Calculated properties

revTPSS run on CdO (cadmium oxide) [Fm-3m] finished: formation enthalpy = -1.0 eV/atom [expt.: formation enthalpy -258.4 kJ/mol (cubic, 298 K)]
DFT-PBEsol run on PtTaSi [Pnma] finished: bulk modulus B0 = 244 GPa